Ge₃Ni₄SiSr₂ in #38 by HSE03 => calculated E_gap 0.00 eV
CoCuRhTa in #216 by PBEsol+DMFT => calculated E_gap 0.00 eV